DFT results

- Rb2Pd3S4 (space group Fmmm), (001) surface: r²SCAN+rVV10 surface energy 0.19 J/m²
- Zr3Y4O12 (space group P-1), temperature: 300, grain: 20, mass of: Y, mass: 45.0: Boltzmann equation in r²SCAN, with Y's mass set to 45 mean lattice thermal conductivity in grains of 20 nm at 300 K by the Boltzmann equation in r2SCAN, with one element's mass changed 2.85 W/(m K)
- Ga2Mg2Se4S (space group P-3m1): vdW-DF3-opt2 density 4.34 g/cm³, energy above competing phases 23 meV/atom
- Mo2FeTlO8 (space group Pnma), (001)-oriented surface: r²SCAN+U surface energy 0.28 J/m²
- double perovskite cesium sodium scandium chloride (space group Fm-3m): HSE06 hybrid DFT calculated band gap 5.54 eV
- SnZnPr (space group P63/mmc): r2SCAN meta-GGA (remark: 4f moments left out) magnetic moment 0.00 μB per atom
- Cs2O2Br (space group C2/m): rev-vdW-DF2 volume 33.1 Å³ per atom
- cesium dihydrogen phosphite (CsH2PO3) (space group P21/c): HSE06 hybrid DFT calculated band gap 7.90 eV
- Ac4As3S (space group Cmmm): r2SCAN meta-GGA density 7.52 g/cm³, energy above competing phases -1 meV/atom, cohesive energy 5.15 eV/atom, states at Fermi level 0.25 per eV per atom
- Ti4CuSe8 (space group C2/m): r²SCAN+rVV10 bulk modulus 58 GPa
- wurtzite-derived beryllium silicon nitride: r2SCAN meta-GGA (remark: without LO-TO splitting) highest zone-center phonon 953 cm⁻¹
- Tl2GeS3 (space group P-1): HSE06 hybrid DFT formation energy -0.47 eV per atom
- Ho2GeCl2 (space group P-3m1): Boltzmann equation in the hybrid HSE06+D3 (remark: relaxed again to a c axis 11% shorter than its try's) ratio of the best direction's lattice thermal conductivity to the worst's at 300 K by the Boltzmann equation in HSE06 6.82, share of the lattice thermal conductivity that is tunnelling between modes at 300 K by the Boltzmann equation in HSE06 1.20 %, mean width of the phonons, as a share of their frequency, at 300 K by the Boltzmann equation in HSE06 1.00 %, lattice thermal conductivity in its worst direction at 300 K by the Boltzmann equation in HSE06 1.16 W/(m K), mean lattice thermal conductivity in HSE06 at 300 K 5.68 W/(m K)
- magnesium orthogermanate (Mg2GeO4) (space group Pnma), temperature: 300: HSE06 hybrid DFT lattice thermal conductivity in its best direction at 300 K by the Boltzmann equation in HSE06 8.54 W/(m K), mean lattice thermal conductivity with one isotope of each element at 300 K by the Boltzmann equation in HSE06 7.17 W/(m K), share of the heat-carrying phonons' scattering that is by four-phonon collisions at 300 K by the Boltzmann equation in HSE06 7.3 %, free path beyond which half of the heat is carried at 300 K by the Boltzmann equation in HSE06 27.2 nm, lattice thermal conductivity along a at 300 K by the Boltzmann equation in HSE06 4.48 W/(m K), lattice thermal conductivity along b at 300 K by the Boltzmann equation in HSE06 7.96 W/(m K)
- SnBeCu2Te4 (space group I-4): r²SCAN+rVV10 lattice thermal conductivity in its best direction at 300 K by the Boltzmann equation in r2SCAN 9.79 W/(m K)
- Cu2BiKS3 (space group P-1): r2SCAN meta-GGA magnetic moment 0.00 μB per atom